Compound  Case  Functional  Remark  Reaction enthalpy at 298 K [eV]
reaction Ir(EtCp)(cod)(g) + 9/2 H2(g) → Ir(s) + 15/2 C2H4(g)  cod: 1,5-cyclooctadiene  ωB97M(2) with measured sublimation enthalpies  the same calculation in ωB97M-V missed its lab check  3.43
reaction Ru(CH2CHCHCH2)(CO)3(g) + H2(g) → Ru(s) + 2 C2H4(g) + 3 CO(g)  -  ωB97M(2) with measured sublimation enthalpies  the same calculation in ωB97M-V missed its lab check  2.15